## InGaZnO4 (amorphous, quench rate = 3 K/ps), O atom (bonded to 1 In, 1 Ga and 2 Zn at 1.88 to 2.29 Å), pristine structure from quench run 3
r2SCAN results
remark: such values missed their lab check; a learned potential made the glass
¹⁷O quadrupole coupling C_Q (eQV_zz/h): 3.70 MHz
electric field gradient asymmetry parameter: 0.49